Simulation summary

Q: What does PET-OMat-S (machine-learned potential) give for cubic perovskite TaKO3 (uniaxial strain ∥ [111]: -3%)?
A: The energy relative to the unstrained cell is 9.325 meV/atom and the uniaxial stress, positive in tension is -7.670 GPa.

Q: What does MACE-MPA-0 (machine-learned potential) give for ZnLiSb (#129) (+1% (100) biaxial strain)?
A: The energy relative to the unstrained cell is 0.618 meV/atom and the mean in-plane stress, positive in tension is 0.468 GPa.

Task: estimate the MACE-MPA-0 (machine-learned potential) result for HfFe2Si2 (#57) ((100) biaxial strain, ε∥ = -4.5%, ε⊥ = 0).
Answer: energy relative to the unstrained cell 88.76 meV/atom and mean in-plane stress, positive in tension -29.30 GPa

Q: What does MACE-MPA-0+D3(BJ) (machine-learned potential) give for NaLiO (#129) (-1.6% (001) biaxial strain)?
A: The energy relative to the unstrained cell is 2.108 meV/atom and the mean in-plane stress, positive in tension is -2.249 GPa.

Q: What does SevenNet-l3i5 (machine-learned potential) give for Ti2WHfO8 (#44) (uniaxial strain ∥ [010]: -0.8%)?
A: The energy relative to the unstrained cell is 0.774 meV/atom and the uniaxial stress, positive in tension is -2.680 GPa.

Q: What does r²SCAN give for tetragonal SiS2 (I-42d) (+0.75% biaxial strain in the (001) plane)?
A: The energy relative to the unstrained cell is 0.145 meV/atom and the mean in-plane stress, positive in tension is 0.197 GPa.

Q: What does SevenNet-0+D3(BJ) (machine-learned potential) give for ordered Hf0.25Ti0.75O2 (#10) ((100) biaxial strain, ε∥ = -1.5%, ε⊥ = 0)?
A: The energy relative to the unstrained cell is 7.989 meV/atom and the mean in-plane stress, positive in tension is -7.881 GPa.

Q: What does MACE-MPA-0 (machine-learned potential) give for ordered Sr0.5Ca0.5RuO3 (#38) ([001] axis strained by +1.6%, remaining dimensions unchanged)?
A: The energy relative to the unstrained cell is 1.921 meV/atom and the uniaxial stress, positive in tension is 3.173 GPa.

Q: What does PET-OMat-S (machine-learned potential) give for ordered Zn0.5Cd0.5Se0.5Te0.5 (#25) ([010] axis strained by +2%, remaining dimensions unchanged)?
A: The energy relative to the unstrained cell is 2.659 meV/atom and the uniaxial stress, positive in tension is 1.407 GPa.

Task: estimate the PET-OMAD-S (machine-learned potential) result for HfSiO4 (#65) ((001) biaxial strain, ε∥ = -3%, ε⊥ = 0).
Answer: energy relative to the unstrained cell 35.64 meV/atom and mean in-plane stress, positive in tension -20.33 GPa

Q: What does SevenNet-0 (machine-learned potential) give for Li2MgPb (P63/mmc) (+2.4% biaxial strain in the (10-10) plane, other dimensions held)?
A: The energy relative to the unstrained cell is 4.319 meV/atom and the mean in-plane stress, positive in tension is 1.193 GPa.

Task: estimate the PBEsol result for TaNbSb2O10 (Pm) (-2.4% biaxial strain in the (001) plane).
Answer: energy relative to the unstrained cell 10.79 meV/atom and mean in-plane stress, positive in tension -4.633 GPa

Task: estimate the PBE result for CaF2 (#26) (strained +1.12% in shear between [100] and [010]).
Answer: energy relative to the unstrained cell 0.086 meV/atom and shear stress 0.163 GPa

Task: estimate the PBE+D4 result for InGa3Te2Se2 (P3m1) (-0.8% biaxial strain in the (0001) plane).
Answer: energy relative to the unstrained cell 1.025 meV/atom and mean in-plane stress, positive in tension -0.727 GPa

Task: estimate the CHGNet 0.3.0 (machine-learned potential) result for NbTi3ZrN5 (#107) ((001) biaxial strain, ε∥ = +2.4%, ε⊥ = 0).
Answer: energy relative to the unstrained cell 17.34 meV/atom and mean in-plane stress, positive in tension 10.67 GPa

Task: estimate the PBEsol result for wolframite-type WMgO4 ((010) biaxial strain, ε∥ = -3%, ε⊥ = 0).
Answer: energy relative to the unstrained cell 24.59 meV/atom and mean in-plane stress, positive in tension -12.29 GPa